Calculated properties

Calculations on BaIr₂B₂ (No. 70) with r²SCAN yield an average volume per atom of 16 Å^3/atom.